Simulation summary

Al4InSr2Zn3 (C222, orthorhombic), Ga_Zn defect (4-fold site), 1 out of 9 by HSE06 -> D(E) averaged from about 0.4 eV below to about 0.4 eV above EF 0.265 states/eV per atom
Cl5FeTl3 (Fmmm, orthorhombic), neutral Vac_Tl defect (9-fold site), 36-atom supercell by HSE06 (remark: doubtful) -> calculated largest spacing between adjacent energy levels near the Fermi level 2.187 eV
C2HfN3Ti4(110) surface (I4mm, tetragonal), 8.6 Å thick film by PBEsol -> γ_surf 1.57 J m-2
tetragonal Si3Ta5, Sn_Ta defect (11-fold site), doped with 5% tin by r²SCAN -> D(E) averaged from about 0.4 eV below to about 0.4 eV above EF 0.361 states/eV per atom
C6NbTa2Ti5 (Amm2, orthorhombic) by HSE06 -> formation enthalpy -0.88 eV atom⁻¹
Ba2LaO6Ta (R-3, rhombohedral), neutral O_i defect, 30-atom supercell by SCAN -> calculated largest spacing between adjacent energy levels near the Fermi level 3.958 eV, calculated HOMO-LUMO gap 3.958 eV
GeCr2VSe6 (R3), Bi substituting for Ge, 1 in 4 by HSE06 -> D(E) averaged from about 0.4 eV below to about 0.4 eV above EF 0.127 states/eV per atom, spin polarisation near the Fermi level 39.30 %, total magnetic moment per cell 29.16 μB, maximum local spin moment 3.179 μB
O4SiZn2(101) surface (I-42m, tetragonal), 4.0 Å thick film by LDA -> calculated band gap Eg 2.65 eV [lab value: bulk O4SiZn2 (willemite, R-3): band gap = 5.4 eV]
LaO3(001) surface (Cmcm, orthorhombic), 8.3 Å thick film by HSE06 (remark: doubtful: it includes the strain energy of another functional's geometry) -> γ_surf 0.36 J m-2
In2MnZr2S6 (C2/m), (010) surface, 16.3 Å film by HSE06 (remark: not the ground state) -> mean NN distance 2.590 angstrom, geometric slab thickness excluding atomic radii 16.34 angstrom, minimum atomic pair distance r_min 2.387 angstrom
AlAu6Ba2Mg(11-20) surface (R-3m, rhombohedral), 10.3 Å thick film by HSE06 -> calculated band gap Eg 0.00 eV
Al5SrZn2(010) surface (Immm, orthorhombic), 7.3 Å thick film by r²SCAN -> γ_surf 0.90 J m-2
Cu2S4SiSr (I-42m, tetragonal), In_Si defect, 1 out of 4 by r²SCAN (remark: doubtful) -> total magnetic moment per cell 0.926 μB
Hf2Si2Ta, (100) surface slab, film thickness ~14 Å, plane indexed on the ordered lattice, Nb replacing the outermost Hf atoms by HSE06 -> D(E) averaged from about 0.2 eV below to about 0.2 eV above EF 0.557 states/eV per atom
Ti6PdSb (Pm-3) by PET-MAD-S 1.6 (machine-learned potential) -> formation enthalpy -0.38 eV atom⁻¹
Ag3La4Pd (P4/mmm, tetragonal), Pt_Ag defect (14-fold site), 1 out of 12 by r²SCAN+D3(BJ)-ATM+SOC -> D(E) averaged from about 0.4 eV below to about 0.4 eV above EF 0.872 states/eV per atom
Ca3LaSn12 (P4/mmm, tetragonal), neutral Sn_Ca defect (site 2 of 2), 32-atom supercell by r²SCAN -> D(E) averaged from about 0.4 eV below to about 0.4 eV above EF 0.434 states/eV per atom
BiK2Na(10-10) surface (P63/mmc, hexagonal), 14.8 Å thick film by PET-OMAD-S (machine-learned potential) -> γ_surf 0.44 J m-2
Cu8Se (I4/mmm), (100) surface, 15.6 Å film by LDA (remark: doubtful) -> D(E) averaged from about 0.2 eV below to about 0.2 eV above EF 0.300 states/eV per atom
Cd2SeTe(100) surface (Pmn21, orthorhombic), 8.9 Å thick film by r²SCAN+rVV10 -> E_vac − E_VBM 5.78 eV
In3Sc12Sn (P4/mmm, tetragonal), Cd_In defect (site 1 of 2), 1 out of 6 by HSE12s -> D(E) averaged from about 0.4 eV below to about 0.4 eV above EF 1.268 states/eV per atom
LiO3Ru (C2/m, monoclinic), neutral Vac_O defect (site 1 of 2), 30-atom supercell by HSE06 -> D(E) averaged from about 0.4 eV below to about 0.4 eV above EF 0.247 states/eV per atom
TaFePt2 (I4/mmm), neutral Pt-on-Fe antisite, 36-atom cell, from the pure elements by PET-OMat-S (machine-learned potential) -> E_form -0.56 eV
Cl6HgPt (C2/m, monoclinic), freestanding sheet, 2-layer by HSE06+D3 -> calculated direct gap Eg,dir 2.540 eV